DFT results

compound & space group & system & theory & remark & WF [eV] \\
\hline
tetragonal Bi4Hf5 (001) & No. 87 & film thickness 7.6 Å & r²SCAN & - & 4.27 \\
RhCo3Pt2 & P-3m1 & (10-10) surface, 4.6 Å film & PBEsol & - & 5.12 \\
In2SSeTe & - & neutral indium monovacancy (V_In) (5-fold site) in a sheet, 35-site supercell & PBEsol & doubtful: the cells may differ in a second way, such as a distortion that only some of them made, so their differences needn't come from the stated change & 4.82 \\
FePt2 & - & (10-10) slab, ~13 Å thick, outermost Fe replaced by Cr & PBEsol & - & 5.17 \\
hexagonal Ca2Ga3Ru (10-10) & No. 194 & film thickness 14.2 Å & PBEsol & - & 2.74 \\
WSnS4 & Pmmn & sheet, 4 layers & rVV10 & - & 6.06 \\
monoclinic LaRh9Sc2 (100) & No. 12 & film thickness 12.6 Å & vdW-DF3-opt2 & - & 4.67 \\
ScPd2In2 & P-3m1 & (10-10) surface, 11.8 Å film & r²SCAN & - & 4.49 \\
orthorhombic Ag2O4P (001) & No. 70 & film thickness 11.8 Å & HSEsol & - & 8.11 \\
BiLu2O2 & - & (101) slab, about 7 Å thick, orientation given in the ordered crystal's axes, with scandium in place of the outermost lutetium & HSE06 & doubtful & 3.07 \\
hexagonal CuGaLa (10-10) & No. 189 & film thickness 18.2 Å & BEEF-vdW & - & 3.01 \\
Ti5GeSb2 & I4/mcm & (101) surface, 9.2 Å film & HSE06 & - & 3.90 \\